Computed values

| compound | case | functional | remark | free-surface segregation energy from a substitutional site in bulk TiSi2 (negative if bound) (solute on the TiSi2 fracture surface) [eV] |
|---|---|---|---|---|
| Sb in place of Si at the coincidence-lattice heterointerface of C54 TiSi$_2$(001) and Ti-terminated TiN(111) | one solute atom per 1.38 nm², matched at 7:19 surface cells, rotated by 4.2°, TiN strained by -3.1% and -3.6%, with a the shortest axis and c the longest | DFT (r2SCAN) | not checked against measurements; an idealized interface, with no sites tried inside the TiN; may not be fully relaxed; the host has moments that may be an artifact; the interface was relaxed in a higher electronic state; the conductor would break within itself first | -1.64 |